DFT results

1. CHfNNb (P4/mmm), neutral vacancy on the nitrogen sublattice, 32-atom cell: PBE average nearest-neighbor outward relaxation at the defect site 0.035 Å, largest host-atom relaxation distance 0.051 Å
2. ScInAlN3 (P3m1), neutral Al-on-In antisite, 24-atom cell, from the pure elements: PET-OMat-S (machine-learned potential) E_form -2.56 eV
3. Pb4S3Te (Pm-3m): r2SCAN density 7.534 g cm⁻³, mean nearest-neighbour distance 3.072 Å, lattice parameter along the a axis 6.145 Å, mean bond length at the S site for 6-fold coordination 3.072 Å, mean bond length at the Te site for 6-fold coordination 3.072 Å
4. Ir4ZnAlB4 (C2/m), (110) surface, 8.5 Å film: PBEsol mean nearest-neighbour distance 2.158 Å, geometric slab thickness excluding atomic radii 7.708 Å, minimum interatomic distance 1.950 Å
5. AlMgO4Sc (R3m): PBEsol lattice parameter along the a axis 3.242 Å, c 24.84 Å, density 3.532 g cm⁻³, mean nearest-neighbour distance 1.929 Å, mean bond length at the Al site for 5-fold coordination 1.867 Å
6. GaInPSb (P3m1): PBEsol lattice parameter along the a axis 4.194 Å, c 7.061 Å, density 5.207 g cm⁻³, mean nearest-neighbour distance 2.548 Å, minimum interatomic distance 2.501 Å
7. Al3As4In (P-43m): LDA mixing enthalpy with respect to F-43m InAs and F-43m AlAs 7.220 meV/atom
8. C3Ge2Si3Sn2 (P3m1), neutral lithium interstitial defect, 30-atom cell: PW91 D(E) averaged from about 0.4 eV below to about 0.4 eV above EF 0.141 states/eV per atom